First-principles data

| Crystal | System | Theory | Remark | Core-level N 1s binding-energy shift (relative to N bonded to H and 2 C in gaseous HNEt2) [eV] | Initial-state part of the N 1s shift (relative to N bonded to H and 2 C in gaseous HNEt2) [eV] | Final-state (screening) part of the N 1s shift (relative to N bonded to H and 2 C in gaseous HNEt2) [eV] |
|---|---|---|---|---|---|---|
| α-quartz SiO2(0001) with a geminal silanol density of 9.7 nm⁻² | N atom (in C4H12N, which has no bond to the surface; bonded to 2 H and 2 C; donating 2 H bonds to O) of reacted HNEt2 (turned into C4H12N (with H from the slab, with no bond to the surface)), areal coverage of 0.70 per square nanometer | r²SCAN ΔSCF on r²SCAN+rVV10 geometries | not checked against measurements; other products may be lower | 2.25 | 3.15 | -0.90 |